Within DFT-HSE06, H2Ca2O3 (P-3m1) (remark: doubtful) is found to have a hole mass (harmonic mean over directions) of 1.464 m_e.
Within DFT-PBEsol, Pb2Ta2O7 (C2/m) is found to have a volume of 18.0 Å³ per atom.